Calculated properties

* single Ru adatom at a densely packed step edge of Au(100): r2SCAN+rVV10 (remark: the adatom is metastable, as it's lower once it enters or rearranges the surface) d(Au)_min at the bottom of the step 2.65 Å, Bader charge at the step's foot 0.46 e, magnitude of the Hirshfeld spin moment at the step's foot 2.52 Bohr magnetons